Simulation summary

compound  case  method  remark  shortest distance from the molecule's H to the surface's H [Å]
OH-terminated amorphous Al₂O₃ (7.2 OH nm⁻²)  Si3H8 adsorbed, 1.11 nm² supercell  r²SCAN+rVV10  includes a surface proton's move; one patch of a glass that a learned potential made; the slab has a lower form  1.88
Si(100)-(2×1), with one H on each dimer atom, carrying the product of Mo(CO)6 → Mo(CO)5* + CO  H2 adsorbed, 1.18 nm² supercell  r²SCAN+rVV10  -  2.53